[MACE-MPA-0 (machine-learned potential)] trigonal CdHgZnTe3 (space group P3m1, trigonal), Hg_Zn[0], 24-atom simulation cell, with respect to the elemental phases: formation energy = 0.5 eV
[SevenNet-0 (machine-learned potential)] rhombohedral Ba2OS (space group R-3m, rhombohedral), O_i[0], 28-atom simulation cell, with respect to the elemental phases: formation energy = -0.8 eV